Computed values

compound; space group; functional; result; experiment
BaO; P63/mmc; HSE06; calculated smallest direct gap 3.48 eV; BaO (NaCl type, Fm-3m): smallest direct gap = 3.98 eV (single crystal, 2 K, direct gap at X point)
LuGaZrSn4O13; C2/m; HSE06; "calculated smallest direct gap 3.52 eV; calculated SOC-corrected band gap 3.52 eV; density 6.62 g cm⁻³; E_compound − E_competing phases 51 meV per atom"; -
CsBa3(CN2)(N3)F4; Cmme; HSE06; calculated smallest direct gap 4.00 eV; -
PtAlTe; P21/c; HSE06; calculated smallest direct gap 1.08 eV; -